At the r2SCAN level, Al3Sc in Pm-3m (L12 structure, in uniaxial strain normal to (100), lateral lattice held) shows a longitudinal stiffness coefficient in the linear elastic regime of 206 GPa.